Within DFT (PBEsol), Hf2Zr2As (space group No. 164) is found to have a DOS near EF (about ±0.2 eV) of 0.836 states/eV per atom, a shear modulus (VRH average) of 35.17 GPa, an isotropic Young's modulus in the Voigt–Reuss–Hill (VRH) scheme of 95.00 GPa, an elastic tensor component C11 of 151.3 GPa, an elastic tensor component C12 of 88.56 GPa and an elastic tensor component C13 of 72.09 GPa.

Within DFT (PBEsol), NbPd2Pt (space group P4/mmm) is found to have a DOS near EF (about ±0.2 eV) of 1.448 states/eV per atom, an average electron speed at the Fermi level of 2.344 10⁵ m/s, a shear modulus (VRH average) of 78.06 GPa, an isotropic Young's modulus in the Voigt–Reuss–Hill (VRH) scheme of 211.3 GPa, an elastic tensor component C11 of 340.0 GPa and an elastic tensor component C12 of 202.0 GPa.

YZrIr2Al (space group No. 119) (uniaxial [001] strain of +2.4%) was studied in hybrid DFT (HSE06), where its DOS near EF (about ±0.2 eV) equals 0.536 states/eV per atom and its uniaxial stress σ (positive in tension) equals 3.346 GPa.

Sr2PdIn3 (space group No. 8) was studied in DFT-LDA, where its DOS near EF (about ±0.2 eV) equals 0.402 states/eV per atom.

Within HISS, ReIn (space group No. 191) is found to have a DOS near EF (about ±0.2 eV) of 0.269 states/eV per atom, a shear modulus (VRH average) of 89.02 GPa, an isotropic Young's modulus in the Voigt–Reuss–Hill (VRH) scheme of 229.4 GPa, an elastic tensor component C11 of 380.7 GPa, an elastic tensor component C12 of 165.5 GPa and an elastic tensor component C13 of 59.88 GPa.

ZrTiAu (space group No. 74) (using the ZrTiIr cell parameters) was studied in hybrid DFT (HSE06), where its DOS near EF (about ±0.2 eV) equals 0.989 states/eV per atom.

Within DFT (PBEsol), Zr3Ni (space group No. 123) is found to have a DOS near EF (about ±0.2 eV) of 0.767 states/eV per atom, an average electron speed at the Fermi level of 3.505 10⁵ m/s, a shear modulus (VRH average) of 46.77 GPa, an isotropic Young's modulus in the Voigt–Reuss–Hill (VRH) scheme of 124.2 GPa, an elastic tensor component C11 of 200.4 GPa and an elastic tensor component C12 of 73.83 GPa.

Ba2TaS2Se2 (space group No. 139) was studied in DFT (r2SCAN), where its DOS near EF (about ±0.2 eV) equals 0.490 states/eV per atom.

LaScZn4 (space group No. 191) was studied in SOGGA11, where its DOS near EF (about ±0.2 eV) equals 0.821 states/eV per atom.

Ta3VC2 (space group Pm) was studied in DFT (r2SCAN), where its DOS near EF (about ±0.2 eV) equals 0.300 states/eV per atom, its directionally averaged bare plasma frequency equals 3.254 eV and its orientation-averaged ρλ product equals 22.36 10⁻¹⁶ Ω m².

Within MN15-L, W2Ru (space group P4/mmm) is found to have a DOS near EF (about ±0.2 eV) of 1.108 states/eV per atom.

Al3BN2As2 (space group No. 156) (using the Al3BN2P2 cell parameters) was studied in DFT (PBEsol), where its DOS near EF (about ±0.2 eV) equals 0.175 states/eV per atom.

Within DFT (PBEsol), PtPd3 (space group No. 187) is found to have a DOS near EF (about ±0.2 eV) of 2.028 states/eV per atom, an average electron speed at the Fermi level of 2.569 10⁵ m/s, a directionally averaged bare plasma frequency of 5.888 eV, an in-plane Drude plasma frequency of 6.526 eV, a Drude plasma frequency for light polarized along c of 4.343 eV and an orientation-averaged ρλ product of 4.854 10⁻¹⁶ Ω m².

Within DFT (PBEsol), Sr2RuAlO6 (space group Fm-3m) (remark: not the ground state) is found to have a DOS near EF (about ±0.2 eV) of 0.332 states/eV per atom, a spin polarization ratio near the Fermi energy of 10.10 % and a highest spin magnetic moment among all atomic sites of 1.299 μ_B.

Within AM05, NbMo (space group No. 221) is found to have a DOS near EF (about ±0.2 eV) of 0.577 states/eV per atom and an average electron speed at the Fermi level of 8.540 10⁵ m/s.

Within revTPSS, D022 niobium trialuminide is found to have a DOS near EF (about ±0.2 eV) of 0.162 states/eV per atom and an average electron speed at the Fermi level of 2.914 10⁵ m/s.

Within SG4, Zr5Mo (space group No. 12) ((001)-plane biaxial strain: +1.2%) is found to have a DOS near EF (about ±0.2 eV) of 1.370 states/eV per atom.

ZrIrCu (space group Cmcm) (at 20 GPa) was studied in TM, where its DOS near EF (about ±0.2 eV) equals 0.569 states/eV per atom.

Zr2AgIn (space group No. 65) was studied in AM05, where its DOS near EF (about ±0.2 eV) equals 0.892 states/eV per atom and its average electron speed at the Fermi level equals 4.398 10⁵ m/s.

Hf3TaCN3 (space group No. 221) was studied in AM05, where its DOS near EF (about ±0.2 eV) equals 0.290 states/eV per atom.

Within DFT (r2SCAN), AlGeSi6 (space group No. 146) (using the SnGeSi6 cell parameters) is found to have a DOS near EF (about ±0.2 eV) of 0.267 states/eV per atom.

RhCu (space group No. 166) was studied in PBEsol+SOC, where its DOS near EF (about ±0.2 eV) equals 1.327 states/eV per atom.

Y3Co2Ga (space group No. 123) ((001)-plane biaxial strain: -0.75%) was studied in DFT (r2SCAN), where its DOS near EF (about ±0.2 eV) equals 0.488 states/eV per atom, its spin polarization ratio near the Fermi energy equals -3.01 %, its highest spin magnetic moment among all atomic sites equals 1.458 μ_B, its strain energy equals 1.170 meV/atom and its mean biaxial stress (tension positive) equals -1.061 GPa.

Pd2B (space group No. 12) was studied in AM05, where its DOS near EF (about ±0.2 eV) equals 0.363 states/eV per atom.

Ti2CuAg3 (space group P-6m2) was studied in LDA (VWN), where its DOS near EF (about ±0.2 eV) equals 0.775 states/eV per atom.

Within HISS+SOC, NbGe (space group No. 194) is found to have a DOS near EF (about ±0.2 eV) of 0.782 states/eV per atom and an average electron speed at the Fermi level of 4.548 10⁵ m/s.

Nb2Pd (space group No. 69) ((100)-plane biaxial strain: -0.5%) was studied in rev-vdW-DF2, where its DOS near EF (about ±0.2 eV) equals 0.704 states/eV per atom, its average electron speed at the Fermi level equals 5.074 10⁵ m/s, its strain energy equals 0.366 meV/atom and its mean biaxial stress (tension positive) equals -0.751 GPa.

MgIn8 (space group I4/mmm) was studied in PBEsol+D3(BJ) (remark: doubtful), where its DOS near EF (about ±0.2 eV) equals 0.384 states/eV per atom.

BaMgAl (space group No. 139) (uniaxial [110] strain of -2%) was studied in TM, where its DOS near EF (about ±0.2 eV) equals 0.680 states/eV per atom, its strain energy equals 1.884 meV/atom and its uniaxial stress σ (positive in tension) equals -0.999 GPa.

Within DFT (PBEsol), Ba2TiFeO6 (space group No. 225) is found to have a DOS near EF (about ±0.2 eV) of 0.359 states/eV per atom, a spin polarization ratio near the Fermi energy of -90.49 % and a highest spin magnetic moment among all atomic sites of 1.601 μ_B.

ordered Si0.5Ge0.1Sn0.4 (space group No. 160) (under 2 GPa) was studied in DFT (r2SCAN), where its DOS near EF (about ±0.2 eV) equals 0.019 states/eV per atom.

Within hybrid DFT (HSE06), W2GaC (space group No. 160) is found to have a DOS near EF (about ±0.2 eV) of 0.451 states/eV per atom and an average electron speed at the Fermi level of 5.915 10⁵ m/s.